When wurtzite Al0.75Sc0.25N alloyed with Zn and Si at 4.17% and 4.17% of the cation sites, respectively (fully relaxed, single Al32Sc12Si2Zn2N48 SQS) is calculated with DFT (PBEsol) (remark: the same calculation in HSE06 missed its lab check), the theoretical VBM–CBM gap (counting any defect levels) is 2.9 eV.
We ran HSE06 on r2SCAN+rVV10 geometries on vacancy-compensated Ba-doped Pca2₁ HfO2, Ba on 6.25% of cation sites and vacancies on 3.12% of O sites ((001) film, biaxial strain ε = +2%, one Hf30Ba2O62 quasirandom cell, lowest-lying unconstrained +P to −P path found, 32 f.u.) and found that its theoretical VBM–CBM gap (at the transition state) is 5.9 eV.